Calculated properties

monoclinic gadolinium hafnate (Gd₂Hf₂O₇) (C2/m, #12)
functional: r2SCAN
mean net atomic charge of Gd from Bader analysis: 2.19 e
mean net atomic charge of Hf from Bader analysis: 2.63 e
mean net atomic charge of O from Bader analysis: -1.38 e

LaMgGa2 (Pnma)
functional: r2SCAN
mean net atomic charge of La from Bader analysis: 1.42 e
mean net atomic charge of Mg from Bader analysis: 1.41 e
mean net atomic charge of Ga from Bader analysis: -1.42 e

monoclinic Co1 Sn2 Y8 (C2/m, #12)
functional: r2SCAN
mean net atomic charge of Y from Bader analysis: 0.93 e
mean net atomic charge of Co from Bader analysis: -2.73 e
mean net atomic charge of Sn from Bader analysis: -2.34 e

SnSbAsSe (R3m)
functional: r²SCAN+rVV10
mean net atomic charge of Sn from Bader analysis: 0.76 e
mean net atomic charge of Sb from Bader analysis: 0.38 e
mean net atomic charge of As from Bader analysis: -0.38 e
mean net atomic charge of Se from Bader analysis: -0.76 e

BaCaAu2Zn2 (P-3m1)
functional: r2SCAN
mean net atomic charge of Ba from Bader analysis: 1.29 e
mean net atomic charge of Ca from Bader analysis: 1.40 e
mean net atomic charge of Au from Bader analysis: -1.28 e
mean net atomic charge of Zn from Bader analysis: -0.06 e

trigonal Br6 Li1 Pa1 Rb1 (P3̄1c, #163)
functional: r²SCAN+rVV10
mean net atomic charge of Rb from Bader analysis: 0.87 e
mean net atomic charge of Li from Bader analysis: 0.91 e
mean net atomic charge of Pa from Bader analysis: 2.34 e
mean net atomic charge of Br from Bader analysis: -0.69 e

CsSnICl2 (P21/m)
functional: r²SCAN+rVV10
mean net atomic charge of Cs from Bader analysis: 0.86 e
mean net atomic charge of Sn from Bader analysis: 1.12 e
mean net atomic charge of I from Bader analysis: -0.59 e
mean net atomic charge of Cl from Bader analysis: -0.70 e

orthorhombic Ag2 F5 In1 (Pnma, #62)
functional: r2SCAN
mean net atomic charge of Ag from Bader analysis: 0.80 e
mean net atomic charge of In from Bader analysis: 2.19 e
mean net atomic charge of F from Bader analysis: -0.76 e

Ag2CO3 (P31c)
functional: r2SCAN
mean net atomic charge of Ag from Bader analysis: 0.68 e
mean net atomic charge of C from Bader analysis: 2.34 e
mean net atomic charge of O from Bader analysis: -1.23 e

tetragonal Ge1 Hg1 Te4 Tl2 (I4̄2m, #121)
functional: r²SCAN+rVV10
mean net atomic charge of Tl from Bader analysis: 0.48 e
mean net atomic charge of Hg from Bader analysis: 0.17 e
mean net atomic charge of Ge from Bader analysis: 0.45 e
mean net atomic charge of Te from Bader analysis: -0.40 e

rhombohedral Cu9 Ga2 Sc1 (R3̄m, #166)
functional: r2SCAN
mean net atomic charge of Sc from Bader analysis: 1.65 e
mean net atomic charge of Cu from Bader analysis: -0.23 e
mean net atomic charge of Ga from Bader analysis: 0.21 e

monoclinic Ce2 O11 Te4 (C2/c, #15)
functional: r²SCAN+U
mean net atomic charge of Ce from Bader analysis: 2.26 e
mean net atomic charge of Te from Bader analysis: 2.34 e
mean net atomic charge of O from Bader analysis: -1.26 e